Simulation summary

crystal; space group; system; functional; remark; result
Ni7W6; R-3m; +1% biaxial strain in the (0001) plane; MEAM (force field); -; "E_strain 0.117 meV atom⁻¹; ⟨σ∥⟩ (tension positive) 1.276 GPa"
WMo3Se8; P-6m2; -1% biaxial strain in the (0001) plane; MACE-MPA-0+D3(BJ) (machine-learned potential); -; "E_strain 2.758 meV atom⁻¹; ⟨σ∥⟩ (tension positive) -2.221 GPa"
Co2Cr; Cmcm; +2% biaxial strain in the (001) plane; PET-OMat-S (machine-learned potential); -; "E_strain 11.50 meV atom⁻¹; ⟨σ∥⟩ (tension positive) 8.388 GPa"
In3Ga2As3Sb2; Imm2; +1.5% uniaxial strain along [010]; PBEsol; -; "E_strain 1.403 meV atom⁻¹; uniaxial stress (tension positive) 1.079 GPa"
Mn2Rh3Sb; P-3m1; +1.5% biaxial strain in the (0001) plane; PBEsol; doubtful; E_strain 7.023 meV atom⁻¹
wurtzite InSb; P63mc; +1.2% uniaxial strain along [0001]; r2SCAN; -; "E_strain 1.139 meV atom⁻¹; uniaxial stress (tension positive) 0.875 GPa"
ordered Mg0.25Hg0.75S; R3m; +1.6% biaxial strain in the (0001) plane; PBEsol; -; "E_strain 3.830 meV atom⁻¹; ⟨σ∥⟩ (tension positive) 1.560 GPa"
Pb2Ca2KRb3; Pm; +1.5% biaxial strain in the (100) plane, other dimensions held; r2SCAN; -; "E_strain 1.374 meV atom⁻¹; ⟨σ∥⟩ (tension positive) 0.300 GPa"